First-principles data

| crystal | symmetry | system | functional | result |
|---|---|---|---|---|
| AlGaP2 | No. 115 | - | LDA | volume 20.0 Å³/atom |
| orthorhombic germanium monosulfide | No. 62 | two-dimensional structure, 4-layer slab | rev-vdW-DF2 | cleavage energy 0.51 J/m2 |